We ran r2SCAN meta-GGA on Mn$_6$CrO$_7$ [#119] and found that its ε$_{misfit}$ on Ni(001) (best match with symmetry retained) is 4.2 %, its minimum matching area on Ni(001) within 2% lattice mismatch is 54 Å², its epitaxial strain on Ni(001) (best simple symmetry-preserving lattice match) is 4.2 % and its ε$_{misfit}$ on Ni(001) (best simple lattice match) is 4.2 %. When Sr$_2$CoO$_3$ [#132] is calculated with r2SCAN meta-GGA, the ε$_{misfit}$ on Ni(001) (best match with symmetry retained) is 5.8 %, the minimum matching area on Ni(001) within 2% lattice mismatch is 54 Å², the epitaxial strain on Ni(001) (best simple symmetry-preserving lattice match) is 5.8 % and the ε$_{misfit}$ on Ni(001) (best simple lattice match) is 5.8 %.